## Nb₄Se₃S in P6̄m2, no. 187, at 15 gigapascals
PET-OMat-S (machine-learned potential) results
volume per atom: 16.1 Å3/atom